Crystal & Symmetry & System & Functional & Remark & Formation energy E$_{f}$ [eV] \\
\hline
Cd$_{4}$S$_{3}$Se & P3m1 & neutral antisite selenium on the sulfur sublattice (site 1 of 3), 32-atom cell, from the pure elements & PBE+D3 & doubtful: it includes the strain energy of another functional's geometry & 0.2 \\
Pt2Mo-type VNi2 & Immm & neutral V-on-Ni antisite, 27-atom cell, Ni-rich & DFT (PBEsol) & - & 1.8 \\
Al2B3N5 & C2 & neutral B vacancy (site 2 of 2), 30-atom cell, from the pure elements & MACE-MPA-0 (machine-learned potential) & - & 5.3 \\
Al$_{4}$As$_{2}$PSb & Pmm2 & neutral antimony vacancy, 32-atom cell, from the pure elements & MACE-MPA-0+D3(BJ) (machine-learned potential) & - & 2.6 \\
Ta3CN2 & R32 & neutral C vacancy, 24-atom cell, from the pure elements & revTPSS & doubtful: it includes the strain energy of another functional's geometry & 2.3 \\
antiperovskite OPbSr$_{3}$ & - & neutral lead vacancy, 40-atom cell, from the pure elements & MACE-MPA-0 (machine-learned potential) & - & 3.2 \\
CGe$_{2}$Si$_{3}$ & P3m1 & neutral antisite carbon on the germanium sublattice (site 1 of 2), 24-atom cell, from the pure elements & DFT (PBEsol) & - & 0.4 \\
NiPS$_{3}$ & C2/m & neutral sulfur vacancy (site 1 of 2), 30-atom cell, from the pure elements & rev-vdW-DF2 & - & 1.2 \\
pyrite-type PtSb$_{2}$ & Pa$\bar{3}$ & neutral antisite antimony on the platinum sublattice, 48-atom cell, Sb-rich & DFT (PBE) & - & 1.2 \\
MoSSe$_{3}$W & P3m1 & neutral sulfur vacancy, 24-atom cell, from the pure elements & MACE-MPA-0 (machine-learned potential) & doubtful: it includes the strain energy of another functional's geometry & 2.8 \\
S$_{7}$SeSn$_{4}$ & Pm & neutral tin vacancy (site 3 of 4), 24-atom cell, from the pure elements & PBE+D3(BJ) & - & 4.2 \\
GeO$_{8}$Si$_{3}$ & Cmmm & neutral oxygen vacancy (site 3 of 3), 24-atom cell, from the pure elements & DFT (r2SCAN) & doubtful: it includes the strain energy of another functional's geometry & 5.2 \\
MgCu2-type Al$_{2}$Sr & Fd$\bar{3}$m & neutral aluminum vacancy, 48-atom cell, Sr-rich & MACE-MPA-0 (machine-learned potential) & - & 0.9 \\
NbSTe$_{3}$W & P3m1 & neutral native tellurium interstitial, 24-atom cell, from the pure elements & rSCAN & doubtful: it includes the strain energy of another functional's geometry & 3.1 \\
Ga$_{3}$GeInO$_{8}$ & P1 & neutral native oxygen interstitial, 26-atom cell, from the pure elements & DFT (LDA) & - & 1.0 \\
CuTiW & P3m1 & neutral antisite titanium on the tungsten sublattice, 27-atom cell, from the pure elements & DFT (PBEsol) & doubtful: it includes the strain energy of another functional's geometry & -0.5 \\
S$_{7}$SeTaW$_{3}$ & P3m1 & neutral sulfur vacancy (site 2 of 7), 36-atom cell, from the pure elements & optB88-vdW & doubtful: it includes the strain energy of another functional's geometry & 3.5 \\
AlGaMgSe$_{4}$ & I$\bar{4}$ & neutral native magnesium interstitial, 35-atom cell, from the pure elements & DFT (r2SCAN) & doubtful: it includes the strain energy of another functional's geometry & 1.8 \\
CdO$_{6}$Ti$_{2}$Zn & R3 & neutral oxygen vacancy (3-fold site), 40-atom cell, from the pure elements & DFT (r2SCAN) & - & 5.2 \\
S$_{3}$Sn$_{2}$Te & Ima2 & neutral native sulfur interstitial, 24-atom cell, from the pure elements & DFT (PBE) & - & 0.5 \\
CoGe$_{2}$Si$_{2}$Ti & R3m & neutral silicon vacancy (10-fold site), 24-atom cell, from the pure elements & DFT (PBE) & - & 1.7 \\
Mo$_{3}$Se$_{4}$Te$_{4}$W & P3m1 & neutral native tungsten interstitial, 36-atom cell, from the pure elements & PET-MAD-S 1.6 (machine-learned potential) & doubtful: it includes the strain energy of another functional's geometry & 3.4 \\
AuO$_{2}$Y & P6$_{3}$/mmc & neutral oxygen vacancy, under -1.5% of biaxial strain in the (0001) plane, 32-atom cell, from the pure elements & RPBE & doubtful: it includes the strain energy of another functional's geometry & 3.1 \\
rock-salt LaSb & Fm-3m & neutral Sb vacancy, 32-atom cell, La-rich & DFT (r2SCAN) & - & 0.5 \\
AgAl$_{2}$Cu & P2/m & neutral silver vacancy, 32-atom cell, from the pure elements & DFT (r2SCAN) & - & 0.6 \\
Ge$_{3}$N$_{8}$Si$_{3}$ & Pm & neutral silicon vacancy (site 3 of 3), 28-atom cell, from the pure elements & DFT (PBE) & - & 11.0 \\
GeSiW & I4mm & neutral antisite silicon on the germanium sublattice, 27-atom cell, from the pure elements & AM05 & doubtful: it includes the strain energy of another functional's geometry & -0.7 \\
CdMg$_{2}$O$_{4}$Zn & P3m1 & neutral zinc vacancy, 32-atom cell, from the pure elements & SevenNet-0 (machine-learned potential) & - & 5.3 \\
BeNi$_{2}$Ti & P4/mmm & neutral antisite beryllium on the nickel sublattice, 32-atom cell, from the pure elements & PET-OMat-S (machine-learned potential) & - & 0.7 \\
HfN$_{5}$Ti$_{4}$ & C2/m & neutral nitrogen vacancy (next to 6 Ti), 30-atom cell, from the pure elements & PET-OMat-S (machine-learned potential) & - & 3.0 \\
Mg$_{2}$S$_{3}$SeZn$_{2}$ & P3m1 & neutral selenium vacancy, 32-atom cell, from the pure elements & DFT (PBEsol) & - & 3.6 \\
Ba$_{3}$HfO$_{9}$Ti$_{2}$ & Pmm2 & neutral barium vacancy (site 2 of 2), 30-atom cell, from the pure elements & DFT (r2SCAN) & doubtful: it includes the strain energy of another functional's geometry & 10.0 \\